DFT (r2SCAN) gives a Rb atom occupying a Ba lattice site (Rb_{Ba}) in KBaSb (P63/mmc, #194) (1 in 12) (remark: doubtful) a substitutional energy of 1.7 eV.